Calculated properties

| crystal | symmetry | system | functional | result |
|---|---|---|---|---|
| V5C2 | C2/c | - | r2SCAN | volume 11 Å^3/atom |
| ZrAuIn | F-43m, no. 216 | - | HSE06 | lattice thermal conductivity along the a axis at 300 K from the Boltzmann transport equation with HSE06 13.61 W m-1 K-1; HSE06-BTE κ<sub>l</sub> ∥ b at 300 K 13.61 W m-1 K-1; c-axis κ<sub>l</sub> at T = 300 K obtained by solving the BTE at the HSE06 level 13.61 W m-1 K-1; phonon mean free path at 50% cumulative lattice thermal conductivity at 300 K (BTE, HSE06) 64.3 nm; mean lattice contribution to the thermal conductivity at 300 K with all elements monoisotopic (Boltzmann equation, HSE06) 13.75 W m-1 K-1; τ<sub>4ph</sub>⁻¹/τ<sub>tot</sub>⁻¹ for heat-carrying phonons at T = 300 K (HSE06, Boltzmann equation) 5.6 % |
| Cu11Mn13O32 | R32 | temperature: 300 | Boltzmann equation in r²SCAN+U | average phonon linewidth-to-frequency ratio at 300 K from the Boltzmann transport equation with r2SCAN+U 9.72 % |
| Ca<sub>3</sub>Hg | Pnma, no. 62 | - | r2SCAN | root-mean-square Fermi speed ⟨v_F²⟩^(1/2) 3.58 10⁵ m/s; plasma frequency along the a axis 2.11 eV; b-axis plasma frequency 2.11 eV; plasma frequency along the c axis 2.10 eV |